Calculations on the reaction CH3CHC(O)CHCCC* + O* → CH2CHC(O)CHCCC* + OH* on Ir(211) with r2SCAN+rVV10//rev-vdW-DF2 (remark: not checked against measurements) yield a ΔE of reaction with adsorbates at infinite separation of -0.37 eV. With DFT (LDA), we obtain for rutile-type TiO₂ with 4 Mg and 8 Ta substituted on the Ti sublattice per 12-formula-unit cell (lowest arrangement found, stress-free, space group P42/mnm, the ideal rutile cell's axes a ≤ b) (remark: the same calculation in PBEsol on the r2SCAN+rVV10 structure missed its lab check) an ion-clamped dielectric constant in the a direction of 5.00, a bb component of the electronic dielectric tensor of 5.00 and an optical-frequency dielectric constant for E ∥ c of 5.49. Calculations on Pt at the coincidence-site interface joining Mo(001) to TiN(001) (one solute atom per 0.79 nm², matched at 8:9 surface cells, rotated by 45°, TiN strained by -0.7% and -0.7%) with DFT (r2SCAN) (remark: not checked against measurements; an idealized interface, with no sites tried inside the TiN) yield a fracture-surface segregation energy of a solute in Mo, from a bulk substitutional site to the Mo fracture surface, negative if bound of -1.84 eV. With r2SCAN on HSE06 geometries, we obtain for the Ga_Al defect in alpha-Al₂O₃ (charge +1, spin 1/2, about C1 symmetry, nucleus: Al with 6 O at 1.83 to 2.03 Å, 2.03 Å from the atom with the most spin) (remark: the isotropic part lacks core polarization) a ²⁷Al Fermi contact coupling A_iso of -7.55 MHz and an axial part b of the aluminum-27 hyperfine interaction (A∥ = A_iso + 2b) of 0.54 MHz. Calculations on an isolated neutral Hf–Ta atom pair (lowest electronic state found, relative to the separate atoms) with scalar-relativistic PBE0 (remark: not checked against measurements; lacks spin-orbit coupling, which matters here) yield an interaction potential at an internuclear distance of 1.8 Å of 1.557 eV, an interaction potential at an internuclear distance of 2 Å of -1.505 eV and an interaction potential at an internuclear distance of 2.2 Å of -2.687 eV. Calculations on rock-salt Al₀.₆₇Sc₀.₃₃N with 18.8% Ge substitution and 6.25% compensating cation vacancies (both per cation site) (stress-free, one quasi-random Al20Sc16Ge9N48 cell) with DFT (r2SCAN) (remark: the same calculation in r2SCAN+rVV10 missed its lab check) yield a relative energy (wurtzite phase = 0) of 168.9 meV per formula unit. Calculations on the initial uptake of bis(ethylcyclopentadienyl)ruthenium after the inhibitor bis(dimethylamino)dimethylsilane (100 Pa; a full layer wherever it stays) on bare W(110) vs. methylated amorphous SiO₂ standing in for SiOCH, σ(Si-CH₃) = 2.8 nm⁻², σ(OH) = 1.4 nm⁻² (precursor at 10 Pa) with transition-state theory on r2SCAN+rVV10 (no better than guessing on published processes) (remark: this method missed its lab check on sticking probabilities; first steps on ideal surfaces, not a film's selectivity; one patch of a glass that a learned potential made; the slab may have a lower form; this approach missed its lab check on selectivity; uptake on SiOCH may be too high; uptake on W(110) may be too high) yield a log10 of the uptake rate ratio of W(110) to SiOCH at 150 °C of 17.8, a log10 of the uptake rate ratio of W(110) to SiOCH at 250 °C of 13.2 and a log10 of the uptake rate ratio of W(110) to SiOCH at 350 °C of 10.3. Calculations on Ti(NH₃)Br₃* dissociation into TiBr₃* and NH₃* on the N/Ti-terminated TiN(100) surface with harmonic transition-state theory on RPBE//rev-vdW-DF2 yield a log10(k_1/s⁻¹), forward step, T = 200 °C of 6.3, a log10(k_1/s⁻¹), forward step, T = 300 °C of 7.5 and a log10(k_1/s⁻¹), forward step, T = 400 °C of 8.3. Calculations on the gas-phase reaction Ti(MeCp)(OH)3 → Ti(MeCp)(OH)2 + OH with a collision-limit estimate on r2SCAN-D4//PBE0-D3(BJ) (remark: not checked against measurements) yield a log10 of an upper bound on the high-pressure rate constant in s⁻¹ at 200 °C of -27.3, a log10 of an upper bound on the high-pressure rate constant in s⁻¹ at 300 °C of -19.4 and a log10 of an upper bound on the high-pressure rate constant in s⁻¹ at 400 °C of -13.9. With RPBE//rev-vdW-DF2, we obtain for SiC on Si-terminated tetragonal WSi₂(112) (remark: the same calculation in rev-vdW-DF2 missed its lab check; the surface itself rearranges) a formation energy referenced to gas-phase CH₄, SiH₄ and H₂ of 1.82 eV. Calculations on an O atom (of a hydroxyl; neighbours Ga at 1.88 Å (which has 4 O), Zn at 1.99 Å (4 O); H at 0.989 Å; 0.99 Å from the defect) at interstitial H (charge +1; as a hydroxyl; nearest metals Ga at 2.4 Å, Zn at 2.4 Å, Zn at 2.4 Å, Zn at 2.7 Å and Zn at 2.9 Å) in amorphous Ga-Zn oxide (Ga:Zn = 1:2) with LAK ΔSCF on r2SCAN geometries (remark: a learned potential made the glass; includes a lasting rearrangement of the glass; without the cell's charged background, about 0.2 eV higher per unit of positive charge) yield a ΔBE(O 1s) relative to the O mean in the defect-free film of 1.24 eV. With r2SCAN ΔSCF on r2SCAN+rVV10 geometries, we obtain for an N atom (in C6H18HfN3; bonded to 2 C and Hf; one of 2 alike) of the adsorbed product of the step Hf(NMe2)4 → Hf(NMe2)3* + NMe2* on Ru(0001), with a quarter layer of O in hcp hollows (2×2) (coverage 0.99 per nm²) (remark: its lab check passed, but had no case like this; the product may have lower forms; the hole is probably overscreened in this small cell) a N 1s core-level binding energy relative to E_F (calibrated against one experimental peak) of 397.67 eV.